DFT results

Compound & Space group & System & Theory & Remark & Result \\
\hline
isolated neutral Na–Pd atom pair & - & lowest electronic state found, relative to the separate atoms & scalar-relativistic Hartree-Fock & not checked against measurements & interaction energy at a separation of 0.2 Å 9337.9 eV; interaction energy at a separation of 0.25 Å 5734.9 eV; interaction energy at a separation of 0.3 Å 3749.1 eV; interaction energy at a separation of 0.35 Å 2593.5 eV; interaction energy at a separation of 0.4 Å 1868.9 eV; interaction energy at a separation of 0.45 Å 1357.0 eV \\
low-cristobalite SiO$_2$(101) covered with NH$_2$ at an areal density of 4.9 nm⁻² & - & C atom (in C9H24HfN3; bonded to 3 H and N; one of 3 alike) of the adsorbed product of the step N-H* + Hf(NEtMe)4 → N-Hf(NEtMe)3* + HNEtMe, coverage 0.61 per nm² & r2SCAN ΔSCF on r2SCAN+rVV10 geometries & not checked against measurements; one of several forms of this termination; the surface is metastable, as it has a lower form; the product may have lower forms & C 1s core-electron binding energy (CEBE) relative to that of C with 3 H and one N as bonded neighbors in the free TEMAH molecule -0.99 eV; initial-state C 1s binding energy shift with respect to C bound to 3 H and N in gaseous TEMAH -0.57 eV; final-state component of ΔBE(C 1s) vs. C bound to 3 H and N in Hf(NEtMe)4(g) -0.42 eV \\
gas-phase reaction MoCl5(NH2Me) → MoCl5 + MeNH2 & - & - & ωB97M-V//PBE0-D3(BJ) & this method missed its lab check & bond dissociation enthalpy at 298 K 119.1 kJ mol⁻¹; Gibbs free energy change of the reaction at 298 K and 1 bar 70 kJ mol⁻¹; Gibbs free energy change of the reaction at 500 K and 1 bar 37 kJ mol⁻¹; Gibbs free energy change of the reaction at 700 K and 1 bar 3 kJ mol⁻¹ \\
a-InGaO (In:Ga = 1:2) & - & O atom (bonded to 2 Ga; 1.88 Å from the defect) at interstitial H (charge +1; as a hydroxyl; nearest metals Ga at 2.4 Å, In at 2.5 Å, Ga at 2.6 Å, In at 2.7 Å and Ga at 2.8 Å) & DFT-r2SCAN & not checked against measurements; a learned potential made the glass; without the cell's charged background, about 0.2 eV higher per unit of positive charge; with the core hole its sign may differ & initial-state O 1s binding energy relative to the average for oxygen in the defect-free film -0.32 eV; O 1s binding energy shift without final-state effects, relative to the same atom in the absence of the defect -0.02 eV \\
the aqueous equilibrium [Ru(H2O)6]³⁺ + C2H6O7P2²⁻ ⇌ [Ru(C2H6O7P2)(H2O)4]⁺ + 2 H2O & - & ligand, in any protonation state: 1-hydroxyethane-1,1-diphosphonate & ωB97M-V/SMD//B3LYP-D4 with 12 explicit outer waters & this method missed its lab check; the method's mean absolute error on like measurements is 1.8 log units & log K for binding at 25 °C 8.4; standard-state reaction Gibbs free energy (25 °C) -48.2 kJ mol⁻¹ \\
the aqueous cleavage of the Si-O bond of Si(OSiH3)2F-OSiH3 (a cluster model of SiO2) by H3PO4 & - & 3 further explicit waters, etchant at 1 mol/L, associative path & ωB97M-V/C-PCM//B3LYP-D4 & this method missed its lab check & ΔG‡ at 25 °C (maximum rise in G from the reactants or any prior minimum) 62.7 kJ mol⁻¹; lg(k/s⁻¹) per bond from Eyring theory at 25 °C and c(etchant) = 1 mol/L 1.8 \\
reduced-density amorphous InGaZnO$_4$ (ρ = 5.24 g cm⁻³) & - & Zn atom (bonded to 4 O; 2.41 Å from the defect) at interstitial H (charge -1; as a hydroxyl; nearest metals Zn at 2.4 Å, Zn at 2.4 Å, Ga at 2.6 Å, In at 2.9 Å and In at 3.5 Å) & LAK on r2SCAN geometries & such values missed their lab check; a learned potential made the glass; it may ionize in a larger cell; metals trap two of the electrons, and in HSE06 such forms are almost never as stable as charge +1 & C_Q (e²qQ/h) of ⁶⁷Zn 34.6 MHz \\
Br-adsorbed Cu(110) (θ = 8.4 Br/nm², initially adsorbate-free surface) & - & reaction 1/2 Br2(g) → Br(surface), 0.72 nm² cell & RPBE//r2SCAN+rVV10 & r2SCAN+rVV10 missed its lab check & average reaction energy from zero to this coverage -1.18 eV; average reaction energy from 5.6 per nm² to this coverage -0.32 eV \\
monoclinic HfO2 & P21/c & interstitial N, net spin 0 μB at charge +1 and 1 μB at charge 0, in a metastable form at charge +1 & HISS & a lower electronic state was found; one vibration describes it poorly; from an extrapolated curve; such barriers missed their lab check, and real ones can be far lower & classical barrier to electron trapping by the defect in charge state +1, from configuration-coordinate curves 0.29 eV \\
the gas-phase dissociation Hf(SiH3)Cl3 → Hf(SiH3)Cl2 + Cl & - & - & r2SCAN-D4//ωB97X-D3(BJ) & not checked against measurements & bond dissociation energy (BDE) at 0 K 5.47 eV \\
gas-phase reaction TiCl3(SMe) → TiCl3 + SMe & - & - & a collision-limit estimate on r2SCAN-D4//PBE0-D3(BJ) & not checked against measurements & upper bound on log10(k∞/s⁻¹) at 200 °C -13.6; upper bound on log10(k∞/s⁻¹) at 300 °C -8.2; upper bound on log10(k∞/s⁻¹) at 400 °C -4.4 \\
OH-covered wurtzite CoO(0001) (5.7 bridging OH/nm²) as a model for the native oxide on Co & - & reaction MoO2Cl2 → MoO2Cl* + Cl*, 1.40 nm² cell & HSE06-D3(BJ)//r2SCAN+rVV10 & r2SCAN+rVV10 missed its lab check on barriers; includes a rearrangement of the surface; other bonds change too & ΔE‡ (from the adsorbed state) 0.52 eV \\